| Crystal | System | Functional | Remark | Result |
|---|---|---|---|---|
| the gas-phase reaction B(OEt)3 → B(OH)(OEt)2 + C2H4 | - | ωB97M(2)//PBE0-D3(BJ) | not checked against measurements | ΔH_rxn at 298 K 59.8 kJ/mol |
| gas-phase ligand exchange Mo(CH2CHCH2)Cp(CO)2 + BH3 → MoHCp(CO)2 + BH2CH2CHCH2 | - | r2SCAN-D4//ωB97X-D3(BJ) | not checked against measurements | ΔrH(298 K) 126.1 kJ/mol |
| gas-phase reaction Si(OCH3)3(CH2CH2CH3) + Si(O)(OSiH3)3 → Si(OCH3)3(CH2CH2CH2) + Si(OH)(OSiH3)3 | second reactant: a molecular model of a non-bridging oxygen, which is an Si-O radical; surface modeled: silica | ωB97M-V//ωB97X-D3(BJ) | not checked against measurements | ΔrH(298 K) -85.8 kJ/mol; ΔG_rxn (100 °C, 1 bar) -86.7 kJ/mol; ΔG_rxn (200 °C, 1 bar) -87.7 kJ/mol; ΔG_rxn (300 °C, 1 bar) -89.0 kJ/mol; ΔG_rxn (400 °C, 1 bar) -90.5 kJ/mol |
| gas-phase ligand exchange MoH2Cp2 + Al(CH3)3 → MoH(CH3)Cp2 + AlH(CH3)2 | - | ωB97M-V//ωB97X-D3(BJ) | not checked against measurements | ΔrH(298 K) 83.3 kJ/mol; ΔG_rxn (100 °C, 1 bar) 83.9 kJ/mol; ΔG_rxn (200 °C, 1 bar) 83.7 kJ/mol; ΔG_rxn (300 °C, 1 bar) 83.5 kJ/mol; ΔG_rxn (400 °C, 1 bar) 83.3 kJ/mol |
| gas-phase reaction SnCl4 + HCOOH → Sn(HCOO)Cl3 + HCl | - | ωB97M-V//ωB97X-D3(BJ) | - | ΔrH(298 K) 29.7 kJ/mol; ΔG_rxn (100 °C, 1 bar) 33.9 kJ/mol; ΔG_rxn (200 °C, 1 bar) 35.1 kJ/mol; ΔG_rxn (300 °C, 1 bar) 36.1 kJ/mol; ΔG_rxn (400 °C, 1 bar) 37.1 kJ/mol |
| the gas-phase ligand exchange AlCl3 + SiH3N(CH3)2 → Al(N(CH3)2)Cl2 + SiH3Cl | - | PW6B95-D3(BJ)//ωB97X-D3(BJ) | not checked against measurements | ΔrH(298 K) 9.5 kJ/mol |
| gas-phase protolysis Rh(acac)(cod) + HI → Rh(cod)I + Hacac | Hacac: acetylacetone (enol), acac: acetylacetonate, cod: 1,5-cyclooctadiene | PW6B95-D3(BJ)//ωB97X-D3(BJ) | the same calculation in ωB97M-V missed its lab check on transition metals' reaction enthalpies | ΔrH(298 K) 16.4 kJ/mol |
| the gas-phase reaction Ru(Me-amd)2(CO)2 + H2 → RuH(Me-amd)(CO)2 + HMe-amd | Me-amd: N,N'-dimethylacetamidinato | PBE0-D3(BJ) | not checked against measurements | ΔH_rxn at 298 K 47.5 kJ/mol; ΔS(298 K, 1 bar) for the reaction 74 J/(mol K) |